Simulation summary

When C₂H₂ on the 2×1 reconstructed Si(100) surface terminated by one H per dimer atom (coverage 0.85 per nm², reacted: 2 of its C on 1 Si, inserted into a surface bond, and in the surface 1 Si-Si bond opened) is calculated with r²SCAN+rVV10 (remark: not checked against measurements; other products may be lower), the reactive adsorption energy from the gas (negative if exothermic) is -2.16 eV.
When atomic O adsorbed on α-cristobalite SiO2(101) with 4.9 Cl per nm² (coverage 0.61 per nm², reacted: OCl (with Cl from the surface, on Si)) is calculated with HSE06-D3//r²SCAN+rVV10 (remark: not checked against measurements; other products may be lower), the reactive adsorption energy from the gas (negative if exothermic) is -2.55 eV.
When SiCl₄ adsorbed on amorphous HfO₂ with 6.7 F per nm² (coverage 0.84 per nm², reacted: split into SiCl3 (on O) and Cl (on Hf), 1 Si-Cl bond opened) is calculated with rev-vdW-DF2//r²SCAN+rVV10 (remark: not checked against measurements; one small patch, and a learned potential made the glass; the surface is metastable, as it has a lower form; other products may be lower), the reactive adsorption energy from the gas (negative if exothermic) is -0.99 eV.